Computed values

Within r²SCAN, the iridium nickel silicide IrNi3Si4 in Pm, No. 6 (remark: doubtful: it includes the strain energy of another functional's geometry) is found to have a formation energy per atom of -0.5 eV per atom.
intermetallic PtPb4 in Ccce, No. 68 was studied in PBEsol, where its DOS within ~0.2 eV of EF equals 0.394 states/eV per atom.
Within PET-OMat-S (machine-learned potential), CoSn2 in I4/mcm (+3% biaxial strain in the (001) plane, other dimensions held) (remark: without LO-TO splitting) is found to have a highest-frequency Γ mode without LO–TO splitting of 193 cm-1.
SrCaTi2O6 in P4mm was studied in PBEsol, where its volume per atom equals 12 Å3/atom.
Within PBEsol, intermetallic ErNi4Ag in F-43m, No. 216 is found to have a volume per atom of 13 Å3/atom.
RuO2 in Fm-3m was studied in HSEsol, where its calculated energy band gap equals 2.4 eV. In experiments on RuO2 (rutile, P42/mnm), the band gap is 0 eV (metallic, no gap).
Within PBE, Ga3ScO6 in Cm (-2.4% biaxial strain in the (001) plane) is found to have a volume per atom of 11 Å3/atom.
Within PET-MAD-S 1.6 (machine-learned potential), the hafnium titanium molybdenum nitride HfTi2MoN4 in P3m1, No. 156 is found to have a G_Hill of 178.1 GPa, a Young's modulus E in the Hill approximation of 430.9 GPa, an elastic constant C11 of 508.4 GPa, an elastic constant C12 of 148.4 GPa, an elastic constant C13 of 88.70 GPa and an elastic constant C33 of 556.5 GPa.